Task: estimate the r²SCAN result for Tl2TiS4 (space group Pbca).
Answer: bulk modulus 26 GPa